{"compound": "Zn4Se3S", "space_group": "R3m, rhombohedral", "method": "DFT (r2SCAN)", "remark": "signs depend on the cell's orientation", "ionic contribution to the clamped EO tensor element r33 [pm/V]": -0.27, "ionic contribution to the clamped EO tensor element r22 [pm/V]": -0.25, "ionic contribution to the clamped EO tensor element r51 [pm/V]": 0.17, "ionic contribution to the clamped EO tensor element r13 [pm/V]": 0.16}
{"compound": "LiNbO3-type MgTiO3", "space_group": "R3c", "method": "DFT (r2SCAN)", "remark": "signs depend on the cell's orientation", "ionic contribution to the clamped EO tensor element r33 [pm/V]": 15.6, "ionic contribution to the clamped EO tensor element r51 [pm/V]": 7.62, "ionic contribution to the clamped EO tensor element r13 [pm/V]": 4.82, "ionic contribution to the clamped EO tensor element r22 [pm/V]": 0.05}